{"compound": "W substituting for Ni at the coincidence interface of NiAl(110) with O-terminated α-quartz SiO2(0001)", "system": "substituting for Ni 3.5 Å from the interface plane, one solute atom per 1.74 nm², matched at 15:8 surface cells, rotated by 30°, SiO2 strained by 2.9% and 0.8%", "method": "r2SCAN meta-GGA", "remark": "not checked against measurements; an idealized interface, with no sites tried inside the SiO2; the partner has distorted", "segregation energy from a substitutional site in bulk NiAl (negative if bound) [eV]": -0.86}
{"compound": "P substituting for Ni at the coincidence interface of NiAl(110) with N-terminated wurtzite AlN(000-1)", "system": "substituting for Ni 2.8 Å from the interface plane, one solute atom per 0.93 nm², matched at 8:11 surface cells, rotated by 12.4°, AlN strained by 3.7% and -2.7%", "method": "r2SCAN meta-GGA", "remark": "not checked against measurements; an idealized interface, with no sites tried inside the AlN", "segregation energy from a substitutional site in bulk NiAl (negative if bound) [eV]": -2.05}